Simulation summary

- ordered In0.2Ga0.8As [I-4m2, No. 119]: r2SCAN effective mass of electrons 0.04 m₀